Computed values

## cubic Ag<sub>2</sub>O (111), 8.2 Å thick layer
PBE+D3(BJ) results
E<sub>vac</sub> − E<sub>VBM</sub>: 5.10 eV